{"compound": "Sr₂CaSnTe₂Se₂", "space_group": "P2/m", "method": "r2SCAN", "remark": "without LO-TO splitting", "highest zone-center phonon frequency [cm⁻¹]": 210}
{"compound": "InB₃N₄", "space_group": "P4̄3m", "method": "PBEsol", "remark": "without LO-TO splitting", "highest zone-center phonon frequency [cm⁻¹]": 994}
{"compound": "ZnCdSSe", "space_group": "Cm", "system": "-1% biaxial strain in the (001) plane", "method": "r2SCAN", "remark": "without LO-TO splitting", "highest zone-center phonon frequency [cm⁻¹]": 300}
{"compound": "B₅P₂As₂Sb", "space_group": "R3m", "method": "r2SCAN", "remark": "without LO-TO splitting", "highest zone-center phonon frequency [cm⁻¹]": 794}
{"compound": "In₃BN₃P", "space_group": "P3m1", "system": "+1% biaxial strain in the (11-20) plane", "method": "PBEsol", "remark": "doubtful: the smearing may have much effect on the result; without LO-TO splitting", "highest zone-center phonon frequency [cm⁻¹]": 879}
{"compound": "LiRbHgTe", "space_group": "F4̄3m", "method": "WC", "remark": "without LO-TO splitting", "highest zone-center phonon frequency [cm⁻¹]": 124}
{"compound": "wolframite-type GaTaO₄", "system": "+2.4% biaxial strain in the (001) plane", "method": "MACE-MPA-0+D3(BJ) (machine-learned potential)", "remark": "without LO-TO splitting", "highest zone-center phonon frequency [cm⁻¹]": 782}
{"compound": "Rb2YScSe4", "space_group": "P2/m", "system": "+2.4% uniaxial strain along [001], other dimensions held", "method": "r2SCAN", "remark": "without LO-TO splitting", "highest zone-center phonon frequency [cm⁻¹]": 244}
{"compound": "RbLi₂YCl₆", "space_group": "R3̄", "system": "+1.8% shear strain between [0001] and [1-100]", "method": "r2SCAN", "remark": "without LO-TO splitting", "highest zone-center phonon frequency [cm⁻¹]": 320}
{"compound": "In5AlN6", "space_group": "Pmm2", "method": "r2SCAN", "remark": "without LO-TO splitting", "highest zone-center phonon frequency [cm⁻¹]": 675}
{"compound": "cubic antiperovskite Ca₃GeO", "system": "-0.75% uniaxial strain along [001]", "method": "HSE06", "remark": "without LO-TO splitting", "highest zone-center phonon frequency [cm⁻¹]": 352}
{"compound": "SrHe2TiF6", "space_group": "Fm-3m", "system": "on the lattice of CaHe2TiF6", "method": "PBEsol", "remark": "without LO-TO splitting", "highest zone-center phonon frequency [cm⁻¹]": 718}
{"compound": "NbIr2Cu", "space_group": "P4/mmm", "method": "LDA", "remark": "without LO-TO splitting", "highest zone-center phonon frequency [cm⁻¹]": 221}
{"compound": "Sn₃Pt₂S₈Se₂", "space_group": "P3m1", "system": "-1% uniaxial strain along [11-20]", "method": "r2SCAN+D3(BJ)", "remark": "without LO-TO splitting", "highest zone-center phonon frequency [cm⁻¹]": 367}
{"compound": "SnPbGe2Te6", "space_group": "P312", "system": "+1% biaxial strain in the (0001) plane, other dimensions held", "method": "LDA", "remark": "without LO-TO splitting", "highest zone-center phonon frequency [cm⁻¹]": 268}
{"compound": "Rb₂SrMgSb₂", "space_group": "P4̄m2", "method": "PBEsol", "remark": "without LO-TO splitting", "highest zone-center phonon frequency [cm⁻¹]": 188}